Computed values

| Formula | Symmetry | Theory | Volume per atom [Å³/atom] |
|---|---|---|---|
| BaCu2O4 | Imma | r2SCAN+U | 15.7 |
| ScZr2V3N3 | Pmmn | r2SCAN | 12.6 |